Computed values

Within mBEEF, Sn₄Pb₂STe₅ (P3m1, no. 156) ([112̄0] axis strained uniaxially by +3%) is found to have an E_strain of -1.172 meV atom⁻¹ and a stress along the uniaxial loading direction (positive for tension) of 1.372 GPa.
Within EAM (force field), L12 Pt3Ag (Pm-3m) (+1.5% uniaxial strain along [111]) is found to have an E_strain of 2.236 meV atom⁻¹ and a stress along the uniaxial loading direction (positive for tension) of 3.070 GPa.
Within GAM, pyrite-type PbO₂ (+3% [111] uniaxial strain, lateral dimensions fixed) is found to have an E_strain of 6.515 meV atom⁻¹ and a stress along the uniaxial loading direction (positive for tension) of 5.320 GPa.
C₁₀H₂₄P₂O₄ (C2/m, no. 12) ([001] axis strained uniaxially by -1%) was studied in r2SCAN+D3(BJ), where its E_strain equals 0.221 meV atom⁻¹ and its stress along the uniaxial loading direction (positive for tension) equals 0.003 GPa.
Within SevenNet-l3i5 (machine-learned potential), Ti4Mn3Pd (P4/mmm) (+0.8% uniaxial strain along [110]) is found to have an E_strain of 0.394 meV atom⁻¹ and a stress along the uniaxial loading direction (positive for tension) of 1.152 GPa.
Within PET-OMat-S (machine-learned potential), Ba₂SrI₆ (P6̄2m, no. 189) ([112̄0] axis strained uniaxially by -1.6%) is found to have an E_strain of 0.684 meV atom⁻¹ and a stress along the uniaxial loading direction (positive for tension) of -0.342 GPa.
Within SevenNet-l3i5+D3(BJ) (machine-learned potential), InGaO₃ (Cmc2₁, no. 36) (+2% equibiaxial strain in (010), other strain components zero) is found to have an E_strain of 8.639 meV atom⁻¹ and an average in-plane stress (tensile positive) of 5.229 GPa.
TiRh7 (Fm-3m) (-1% biaxial strain in the (110) plane) was studied in GFN1-xTB (tight binding), where its E_strain equals 3.106 meV atom⁻¹ and its average in-plane stress (tensile positive) equals -3.837 GPa.
MnAl (Pm-3m) (+1% biaxial strain in the (110) plane, other dimensions held) was studied in SevenNet-l3i5 (machine-learned potential), where its E_strain equals 1.981 meV atom⁻¹ and its average in-plane stress (tensile positive) equals 2.378 GPa.
Within DFT (LDA), Sb₄Te₃ (R3̄m, no. 166) ([112̄0] axis strained uniaxially by -4.5%) (remark: doubtful: it relaxed to a cell whose proportions differ from the given one's by over 8%) is found to have an E_strain of 10.94 meV atom⁻¹ and a stress along the uniaxial loading direction (positive for tension) of -2.510 GPa.
Au₂GaSn₂ (Cmc2₁, no. 36) (+2.4% [010] uniaxial strain, lateral dimensions fixed) was studied in MACE-MPA-0 (machine-learned potential), where its E_strain equals 3.190 meV atom⁻¹ and its stress along the uniaxial loading direction (positive for tension) equals 1.660 GPa.
Within PET-OMat-S (machine-learned potential), Co₃Pd₅ (P4/mmm, no. 123) ((001) plane strained biaxially by +1.5%) is found to have an E_strain of 3.729 meV atom⁻¹ and an average in-plane stress (tensile positive) of 2.792 GPa.
Within DFT-PBEsol, SnGeSe₂ (C2/m, no. 12) ([0001] axis strained uniaxially by -2%) is found to have an E_strain of 1.841 meV atom⁻¹ and a stress along the uniaxial loading direction (positive for tension) of -1.216 GPa.
Within SOGGA, Cu2CdGeTe4 (I-42m) (+2.4% biaxial strain in the (001) plane) is found to have an E_strain of 5.375 meV atom⁻¹ and an average in-plane stress (tensile positive) of 1.318 GPa.
Within PET-OMAD-S (machine-learned potential), güggenite (MgCu₂O₃) ([100] axis strained uniaxially by -1%) is found to have an E_strain of 0.818 meV atom⁻¹ and a stress along the uniaxial loading direction (positive for tension) of -2.627 GPa.
Within DFT-PBEsol, LaAlS₃ (R3̄c, no. 167) ([11̄00] axis strained uniaxially by -1.5%) is found to have an E_strain of 0.832 meV atom⁻¹ and a stress along the uniaxial loading direction (positive for tension) of -0.973 GPa.
Hg₃WN₄ (I4̄2m, no. 121) ([001] axis strained uniaxially by -1%) was studied in MACE-MPA-0 (machine-learned potential), where its E_strain equals 0.251 meV atom⁻¹ and its stress along the uniaxial loading direction (positive for tension) equals -0.498 GPa.
C13H10N4O5 (C2) (-1.5% biaxial strain in the (010) plane) was studied in r2SCAN+D3(BJ)-ATM, where its E_strain equals 0.503 meV atom⁻¹ and its average in-plane stress (tensile positive) equals -0.592 GPa.
Sn3P4 (P-43m) (+0.8% biaxial strain in the (111) plane) was studied in PET-OMAD-S+D3(BJ) (machine-learned potential), where its E_strain equals 0.889 meV atom⁻¹ and its average in-plane stress (tensile positive) equals 0.775 GPa.
MgCdSn₄O₆ (Pm, no. 6) ((001) plane strained biaxially by -1%) was studied in rev-vdW-DF2, where its E_strain equals 0.631 meV atom⁻¹ and its average in-plane stress (tensile positive) equals -0.422 GPa.
Within DFT (r2SCAN), alpha-Li₃N ((0001) plane strained biaxially by +1%) is found to have an E_strain of 1.048 meV atom⁻¹ and an average in-plane stress (tensile positive) of 1.529 GPa.
HfTiGe₂O₈ (I4̄, no. 82) ((001) plane strained biaxially by -0.8%) was studied in WC, where its E_strain equals 2.065 meV atom⁻¹ and its average in-plane stress (tensile positive) equals -4.102 GPa.
C₁₃H₁₁Br₂N₂Sb (Cm, no. 8) ((001) plane strained biaxially by -0.8%) was studied in DFT-PBEsol, where its E_strain equals 0.052 meV atom⁻¹ and its average in-plane stress (tensile positive) equals -0.082 GPa.
RuZrNbN₂ (R3m, no. 160) ([0001] axis strained uniaxially by -1%) was studied in MACE-MPA-0 (machine-learned potential), where its E_strain equals 0.956 meV atom⁻¹ and its stress along the uniaxial loading direction (positive for tension) equals -2.468 GPa.